DFT results

* [Hg(CH2N5)2(H2O)3] in water, square pyramidal, singlet, ligand bound by 2 ring N; ligand, in any protonation state: 5-aminotetrazolate: B3LYP-D4/C-PCM with 12 explicit outer waters avg. d(Hg–N_ring) 2.075 Å, mean bond length ⟨Hg–Ow⟩ 2.720 Å, number of hydrogen bonds accepted from the solute by outer-shell water molecules 4, hydrogen-bond number NHB (donor: outer waters, acceptor: solute) 8